1. Ti2CoNi [I4/mmm]: HSE06 density of states within about 0.2 eV of the Fermi level 0.873 states/eV per atom
2. titanium(III) oxychloride [Pmmn, No. 59], -1.5% uniaxial strain parallel to [010]: rev-vdW-DF2 energy relative to the unstrained cell 3.497 meV/atom, uniaxial stress, positive in tension -4.098 GPa
3. Ag2V3 [I4/mmm, No. 139]: WC density of states within about 0.2 eV of the Fermi level 0.803 states/eV per atom
4. Ru3Ti [Imm2, No. 44], lattice parameters set to CrRu3 values: mBEEF density of states within about 0.2 eV of the Fermi level 0.855 states/eV per atom, mean Fermi velocity 4.115 10⁵ m/s
5. PbS3Sn [Cmcm, No. 63]: r2SCAN density 5.915 g/cm³, mean distance to the nearest neighbour 2.616 Å, lattice constant a 3.767 Å, lattice constant b 12.68 Å, lattice constant c 9.924 Å, mean distance from the Pb site to its 8 nearest neighbours 3.135 Å; vs expt.: PbS3Sn (orthorhombic, Pnma): density 5.96 g/cm³
6. wurtzite InN [P63mc], +1.12% shear strain between [1-100] and [11-20]: B3LYP calculated band gap 0.93 eV; vs expt.: unstrained InN (P63mc): band gap 0.67 eV
7. Co8W [I4/mmm, No. 139]: r2SCAN volume 11.3 Å³ per atom
8. InKTe [Cmcm, No. 63]: HSE06 calculated smallest direct gap 0.458 eV
9. CdPbS4Sn2 [P2/m, No. 10]: r2SCAN mean distance from the S site to its 6 nearest neighbours 2.887 Å
10. BaPRu2Sb [I4mm, No. 107], lattice parameters set to BaRu2AsP values: PBEsol bulk modulus 108 GPa
11. PdIn6 [P4/mmm]: SOGGA density of states within about 0.2 eV of the Fermi level 0.499 states/eV per atom
12. Co4FePd [Pmm2, No. 25]: PBEsol volume 11.4 Å³ per atom
13. HfNbCoSi2 [C2/m]: MVS density of states within about 0.2 eV of the Fermi level 0.541 states/eV per atom
14. Au2InGa2 [P63/mmc], +3% uniaxial strain along [0001], other dimensions held: rev-vdW-DF2 density of states within about 0.2 eV of the Fermi level 0.357 states/eV per atom, energy relative to the unstrained cell 8.521 meV/atom, uniaxial stress, positive in tension 3.998 GPa
15. AsF6In [R-3, No. 148]: HSE06 formation energy -2.18 eV per atom
16. BGaIn3Sb5 [R3m, No. 160], -2% uniaxial strain parallel to [0001]: PET-MAD-S 1.6 (machine-learned potential) volume 30.0 Å³ per atom
17. Ni3AuSn2 [P6/mmm], P6/mmm order with 33% unlike pairs: r2SCAN density 10.22 g/cm³, mean distance to the nearest neighbour 2.593 Å, lattice constant a 5.143 Å, lattice constant c 8.659 Å
18. CdCl2Mg [C2/m, No. 12]: rVV10 volume 26.3 Å³ per atom
19. AgAsAu2S4 [Pmn2_1, No. 31]: B1WC calculated smallest direct gap 1.946 eV
20. Cd2HfO6Ti [R3, No. 146], +3% uniaxial strain parallel to [0001]: HSE06 calculated band gap 4.47 eV
21. C2H4Sb4 [P2_1/c, No. 14], (010)-plane biaxial strain: +1%: rVV10 calculated band gap 0.00 eV
22. Ag2Cu9IrNi3 [Cm, No. 8]: HSE06 magnetic moment 0.19 μB per atom
23. AlCaIrTi [P4/nmm, No. 129], (110)-plane biaxial strain: -1%: r2SCAN (remark: doubtful: the average over energy may be far from the value at the Fermi level itself, and can even change the other way) density of states within about 0.2 eV of the Fermi level 0.216 states/eV per atom
24. HgLi2S2Se2Sn [Fmm2, No. 42]: PET-MAD-S 1.6 (machine-learned potential) formation energy -0.85 eV per atom
25. AlGa3O6 [R3]: r2SCAN volume 9.4 Å³ per atom
26. AgO2Y [P6_3/mmc, No. 194]: PBEsol (remark: without LO-TO splitting) highest zone-center phonon 653 cm⁻¹
27. P12Zr [Fm-3m, No. 225]: HSE06 volume 19.0 Å³ per atom
28. Nb2S5 [Pnma, No. 62]: PBEsol median energy of the optical transitions 2.724 eV
29. Bi3O9RuSc2 [P-3m1, No. 164], lattice parameters set to Bi3RuFe2O9 values: r2SCAN magnetic moment 0.08 μB per atom
30. cubic palladium diselenide, at p = 6 GPa: HSE03 density of states within about 0.4 eV of the Fermi level 0.487 states/eV per atom
31. Ca4Zn2N2BiSb [P4/mmm]: PBEsol formation energy -0.77 eV per atom
32. C10H7Sb3 [P-1, No. 2]: HISS calculated smallest direct gap 1.124 eV